Simulation summary

Calculations on Al4ZrSiO10 (space group Amm2) with DFT (PBEsol) yield a S-wave velocity of the polycrystalline material of 4.802 km/s and an elastic Debye temperature θ<sub>D</sub> of 735.9 K.

With optPBE-vdW, we obtain for the point defect Zn<sub>Cu</sub> (11-fold site) in triclinic BaCu<sub>8</sub>P<sub>4</sub> (space group P-1, no. 2) (site fraction 1/16) a density of states N(E) averaged over approximately E<sub>F</sub> ± 0.4 eV of 0.276 states/eV per atom.

Calculations on the point defect Va<sub>Sn</sub><sup>0</sup> (site 2 of 6) in monoclinic Ge<sub>2</sub>Sn<sub>3</sub> (space group Cm, no. 8) (30-atom supercell) with hybrid DFT (HSE06) yield a density of states N(E) averaged over approximately E<sub>F</sub> ± 0.4 eV of 0.229 states/eV per atom.

Calculations on the (010) surface of SnSeTe (space group Pnma) (6.0 Å film) with MS-B86bl yield an E<sub>vac</sub> − E<sub>CBM</sub> of 4.4 eV.

With DFT (PBEsol), we obtain for the point defect Va<sub>K</sub><sup>0</sup> in orthorhombic GeH<sub>3</sub>K (space group Pmn2<sub>1</sub>, no. 31) (40-atom cell, chemical potentials of the pure elements) a formation energy of 2.9 eV.

With HSE06+BSE, we obtain for an ultrathin sheet of orthorhombic BiFS (space group Pnma, no. 62) (1 layer thick) an E<sub>b</sub> (lowest direct exciton) of 1.383 eV and an E<sub>opt</sub> (first bright exciton) of 2.120 eV.

With DFT (LDA), we obtain for the (11-20) facet of hexagonal HfTe (space group P-6m2, no. 187) (5.5 Å thin film) (remark: doubtful: it includes the strain energy of another functional's geometry) a surface energy γ of 1.1 J m⁻².

Calculations on the (001) surface of Zr6Ru5Pd (space group Immm) (20.7 Å film) with DFT (PBEsol) yield a calculated electronic band gap of 0.0 eV.

Calculations on the (010) facet of monoclinic AlO<sub>4</sub>W (space group P2<sub>1</sub>/c, no. 14) (6.8 Å thin film) with DFT (PBEsol) yield a work function φ of 4.6 eV.

With hybrid DFT (HSE06), we obtain for a neutral As-on-Ga antisite (next to 2 As and 2 Sb) in Ga2Al6As5Sb3 (space group Cm) (32-atom cell, from the pure elements) (remark: doubtful: it includes the strain energy of another functional's geometry) a formation energy of 2.0 eV.

Calculations on W substituting for Ge (site 2 of 2) in 4H-Ge (space group P63/mmc) (1 in 32) with DFT (PBEsol) yield a total magnetic moment per cell of 1.997 Bohr magnetons and a highest spin moment of any atom of 1.086 Bohr magnetons.

With DFT (PBEsol), we obtain for the point defect He<sub>i</sub><sup>0</sup> in monoclinic Ga<sub>2</sub>Mn<sub>3</sub>Zn<sub>2</sub> (space group C2/m, no. 12) (28-atom cell, chemical potentials of the pure elements) a formation energy of 3.5 eV.